compound; space group; case; theory; remark; result
ordered Ge0.75Si0.25; P3m1; -; PBE0; -; computed direct gap Eg,dir 1.346 eV
ordered In0.75Ga0.25S; -; two-dimensional (2D) nanosheet, +1% biaxial strain in its plane; HSE03; doubtful; ionization potential (IP) 6.78 eV
Cu2CdSiO4; P-3m1; -; PBE+D3(BJ); -; "mass density 5.870 g/cm³; mean NN distance 2.001 angstrom; a 2.840 angstrom; c 13.43 angstrom; average nearest-neighbor distance at the 6-coordinate Si site 1.858 angstrom"
ordered Sn0.5Si0.5O2; P21; -; DFT (PBEsol); -; "distance from silicon to the closest atom in its first coordination shell 1.623 angstrom; d_max from Si to its first coordination shell 1.649 angstrom"